Computed values

DFT (r2SCAN) predicts that the (111) ZnCu$_2$Pt surface (space group P4/mmm) has a work function of 4.91 eV.

DFT (r2SCAN) predicts that the (0001) FeSr$_3$N$_3$ surface (space group P6$_3$/m) has a work function of 2.48 eV.

r2SCAN+rVV10 gives the (0001) 1T-zirconium(IV) telluride surface (space group P$\bar{3}$m1) a work function of 5.05 eV.

DFT (PBEsol) predicts that the (10$\bar{1}$2) Nb$_2$CP MAX phase surface has a work function of 3.60 eV.

r2SCAN+rVV10 gives the (001) surface of La3Pd4In7 (space group C2/m) a work function of 3.97 eV.

DFT (r2SCAN) gives the (001) InRu$_5$Hf$_4$ surface (space group P4/mmm) a work function of 4.27 eV.

DFT (r2SCAN) gives the (301) In$_4$La$_9$ surface (space group I4/m) a work function of 3.22 eV.

r2SCAN+rVV10 predicts that the (111) surface of In2SbTe (space group P4/mmm) has a work function of 4.51 eV.

DFT (r2SCAN) predicts that the (120) MoBiO$_4$ surface (space group Pnna) has a work function of 4.51 eV.

DFT (r2SCAN) predicts that the (103) AlPt$_4$Ni$_3$ surface (space group I4/mmm) has a work function of 4.64 eV.

DFT (r2SCAN) predicts that the (100) W5Si3-type pentavanadium trisilicide surface has a work function of 3.56 eV.

DFT (r2SCAN) predicts that the (110) surface of Mn4Fe3Al (space group P4mm) has a work function of 4.54 eV.

r2SCAN+rVV10 predicts that the (110) Heusler FeRu$_2$Si surface has a work function of 4.76 eV.

r2SCAN+rVV10 predicts that the (331) Heusler FeCo$_2$Ge surface (space group Fm$\bar{3}$m) has a work function of 4.36 eV.

DFT (LDA) predicts that the (130) BiBa$_4$S$_2$ surface (space group Cmcm) has a work function of 2.48 eV.

DFT (r2SCAN) gives the (11$\bar{3}$) Pd$_3$LaSi$_2$ surface (space group C2/m) a work function of 3.97 eV.